Calculated properties

chlorine-modified amorphous HfO<sub>2</sub> in which 3.3 out of 6.7 OH per nm² have been substituted by Cl, reaction OH(surface) + 1/2 Cl2(g) → Cl(surface) + 1/2 O2(g) + 1/2 H2(g), A = 1.20 nm² per surface cell by r2SCAN+rVV10 (remark: not checked against measurements; a rebuilt layer, which a real surface needn't reach; one patch of a glass that a learned potential made) => mean reaction energy (from zero up to this coverage) 1.11 eV
NiAl (110) surface, bare before adsorption, with 1.1 × 10¹⁴ O atoms/cm² adsorbed, reaction H2O(g) → O(surface) + H2(g), A = 0.92 nm² per surface cell by rev-vdW-DF2//r2SCAN+rVV10 (remark: r2SCAN+rVV10 missed its lab check) => mean reaction energy (from zero up to this coverage) -0.76 eV
Cl/Mo(110) with 14.3 Cl atoms nm⁻² adsorbed on the originally clean surface, reaction 1/2 Cl2(g) → Cl(surface), A = 0.84 nm² per surface cell by r2SCAN+rVV10 (remark: this method missed its lab check; a rebuilt layer, which a real surface needn't reach) => mean reaction energy (from zero up to this coverage) -2.31 eV, mean reaction energy (from 10.7 per nm² up to this coverage) -1.07 eV
Si<sub>0.5</sub>Ge<sub>0.5</sub>(100)-(2×1) precovered with 1 ML H (one per dimer atom), after adsorptive uptake of 6.5 O/nm², reaction H2O(g) → O(surface) + H2(g), A = 1.23 nm² per surface cell by rev-vdW-DF2//r2SCAN+rVV10 (remark: r2SCAN+rVV10 missed its lab check on metals; a rebuilt layer, which a real surface needn't reach; one random arrangement of the alloy) => mean reaction energy (from zero up to this coverage) -1.23 eV
Cl/Pt(110) with 9.2 Cl atoms nm⁻² adsorbed on the originally clean surface, reaction HCl(g) → Cl(surface) + 1/2 H2(g), A = 0.87 nm² per surface cell by RPBE//r2SCAN+rVV10 (remark: r2SCAN+rVV10 missed its lab check; its electronic state is in doubt; r2SCAN+rVV10's magnetism here may be an artefact) => mean reaction energy (from zero up to this coverage) -0.16 eV
AlN (10-10) surface, bare before adsorption, with 6.5 × 10¹⁴ Cl atoms/cm² adsorbed, reaction Cl(g) → Cl(surface), A = 0.93 nm² per surface cell by rev-vdW-DF2//r2SCAN+rVV10 (remark: not checked against measurements; a rebuilt layer, which a real surface needn't reach) => mean reaction energy (from zero up to this coverage) -3.57 eV
initially bare cubic TaN(100), after adsorbing 15.6 Cl per nm², reaction 1/2 Cl2(g) → Cl(surface), 0.77 nm² cell by RPBE//r2SCAN+rVV10 (remark: not checked against measurements; a rebuilt layer, which a real surface needn't reach; r2SCAN+rVV10's magnetism here may be an artefact; the slab may be too thin; the starting surface has a lower form) => mean reaction energy (from zero up to this coverage) -1.88 eV, mean reaction energy (from 10.4 per nm² up to this coverage) -1.86 eV
initially bare wurtzite ZnO(10-10) after O → 2 Cl substitution of 3.0 O per nm², reaction O(surface) + Cl2(g) → 2 Cl(surface) + 1/2 O2(g), A = 1.34 nm² per surface cell by rev-vdW-DF2//r2SCAN+rVV10 (remark: not checked against measurements; a rebuilt layer, which a real surface needn't reach) => mean reaction energy (from zero up to this coverage) -1.62 eV
initially bare rutile SnO2(110), after replacing 2.3 O per nm² by 2 Cl each, reaction O(surface) + Cl2(g) → 2 Cl(surface) + 1/2 O2(g), 1.29 nm² cell by HSE06//r2SCAN+rVV10 (remark: not checked against measurements; sensitive to the slab's thickness) => mean reaction energy (from zero up to this coverage) -1.30 eV
rearranged form of fluorinated rutile TiO2(110), with terminal F and bridging F, after replacing 1.7 O per nm² by 2 F each, reaction O(surface) + 2 HF(g) → 2 F(surface) + H2O(g), A = 1.15 nm² per surface cell by HSE06//r2SCAN+rVV10 (remark: not checked against measurements; a rebuilt layer, which a real surface needn't reach; sensitive to the slab's thickness) => mean reaction energy (from zero up to this coverage) -0.93 eV, mean reaction energy (from 0.9 per nm² up to this coverage) -0.97 eV
rearranged form of amorphous Si3N4 with F and NH, after replacing 1.7 N per nm² by 3 F each, reaction N(surface) + 3/2 F2(g) → 3 F(surface) + 1/2 N2(g), A = 1.16 nm² per surface cell by r2SCAN+rVV10 (remark: not checked against measurements; a rebuilt layer, which a real surface needn't reach; its edge-sharing tetrahedra may be unusually reactive; one patch of a glass that a learned potential made) => mean reaction energy (from zero up to this coverage) -11.82 eV
O/Al(100) with 0.8 O atoms nm⁻² adsorbed on the originally clean surface, reaction H2O(g) → O(surface) + H2(g), A = 1.27 nm² per surface cell by RPBE//r2SCAN+rVV10 (remark: r2SCAN+rVV10 missed its lab check; a rebuilt layer, which a real surface needn't reach) => mean reaction energy (from zero up to this coverage) -1.33 eV
initially bare Ni(110), after adsorbing 11.8 H per nm², reaction 1/2 H2(g) → H(surface), 0.68 nm² cell by r2SCAN+rVV10 (remark: this method missed its lab check; its electronic state is in doubt) => mean reaction energy (from zero up to this coverage) -0.51 eV, mean reaction energy (from 8.8 per nm² up to this coverage) -0.52 eV
single-layer MoS<sub>2</sub> with 2.9 adsorbed Cl atoms per nm², reaction 1/2 Cl2(g) → Cl(surface), A = 1.40 nm² per surface cell by HSE06//r2SCAN+rVV10 (remark: not checked against measurements; a rebuilt layer, which a real surface needn't reach; this coverage is unstable against its neighbours, or a lower structure was missed) => mean reaction energy (from zero up to this coverage) 0.80 eV
initially bare Cu(111), after adsorbing 13.7 S per nm², reaction 1/2 S2(g) → S(surface), 0.66 nm² cell by RPBE//r2SCAN+rVV10 (remark: r2SCAN+rVV10 missed its lab check; a rebuilt layer, which a real surface needn't reach) => mean reaction energy (from zero up to this coverage) -1.02 eV, mean reaction energy (from 9.1 per nm² up to this coverage) -0.69 eV
mixed H/Cl-terminated Si(100)-(2×1), made from the one-H-per-dimer-atom surface by replacing 1.7 H per nm² with Cl, reaction H(surface) + HCl(g) → Cl(surface) + H2(g), A = 1.18 nm² per surface cell by r2SCAN+rVV10 (remark: this method missed its lab check on metals) => mean reaction energy (from zero up to this coverage) -0.85 eV, mean reaction energy (from 0.8 per nm² up to this coverage) -0.85 eV
m-ZrO<sub>2</sub>(-111), clean before modification, with 5.3 O nm⁻² converted to 2 Cl each, reaction O(surface) + 2 HCl(g) → 2 Cl(surface) + H2O(g), A = 1.33 nm² per surface cell by r2SCAN+rVV10 (remark: not checked against measurements; a rebuilt layer, which a real surface needn't reach) => mean reaction energy (from zero up to this coverage) -1.16 eV, mean reaction energy (from 3.0 per nm² up to this coverage) -0.23 eV
initially bare amorphous InGaZnO4, after replacing 3.4 O per nm² by 2 Br each, reaction O(surface) + 2 HBr(g) → 2 Br(surface) + H2O(g), 1.16 nm² cell by rev-vdW-DF2//r2SCAN+rVV10 (remark: not checked against measurements; a rebuilt layer, which a real surface needn't reach; one patch of a glass that a learned potential made) => mean reaction energy (from zero up to this coverage) -2.53 eV, mean reaction energy (from 1.7 per nm² up to this coverage) -2.21 eV
fluorinated MgO(111) surface (13.1 bridging F/nm²) after substitution of 1.1 O/nm² with 2 F per O, reaction O(surface) + F2(g) → 2 F(surface) + 1/2 O2(g), A = 0.92 nm² per surface cell by HSE06//r2SCAN+rVV10 (remark: not checked against measurements; a rebuilt layer, which a real surface needn't reach) => mean reaction energy (from zero up to this coverage) -3.37 eV
initially bare GaN(10-10) surface at HCl coverage of 2.0 nm⁻², reaction HCl(g) → HCl(surface, split or whole), A = 0.99 nm² per surface cell by rev-vdW-DF2//r2SCAN+rVV10 (remark: not checked against measurements) => mean reaction energy (from zero up to this coverage) -3.07 eV, mean reaction energy (from 1.0 per nm² up to this coverage) -3.27 eV
TiN (100) surface, bare before adsorption, with 1.4 × 10¹⁴ Cl atoms/cm² adsorbed, reaction HCl(g) → Cl(surface) + 1/2 H2(g), A = 0.71 nm² per surface cell by r2SCAN+rVV10 (remark: not checked against measurements) => mean reaction energy (from zero up to this coverage) -1.89 eV
Ge(111), with one H on each top Ge atom, after replacing 4.8 H per nm² by I, reaction H(surface) + 1/2 I2(g) → I(surface) + 1/2 H2(g), 1.25 nm² cell by HSE06//r2SCAN+rVV10 (remark: r2SCAN+rVV10 missed its lab check on metals) => mean reaction energy (from zero up to this coverage) -0.73 eV
silanol-terminated α-cristobalite SiO<sub>2</sub>(101) (4.9 single silanols/nm²) with 0.6 OH/nm² replaced by Cl, reaction OH(surface) + 1/2 Cl2(g) → Cl(surface) + 1/2 O2(g) + 1/2 H2(g), A = 1.63 nm² per surface cell by rev-vdW-DF2//r2SCAN+rVV10 (remark: not checked against measurements) => mean reaction energy (from zero up to this coverage) 1.73 eV
Cl/Ag(111) with 13.9 Cl atoms nm⁻² adsorbed on the originally clean surface, reaction Cl(g) → Cl(surface), A = 0.86 nm² per surface cell by RPBE//r2SCAN+rVV10 (remark: r2SCAN+rVV10 missed its lab check; a rebuilt layer, which a real surface needn't reach) => mean reaction energy (from zero up to this coverage) -2.20 eV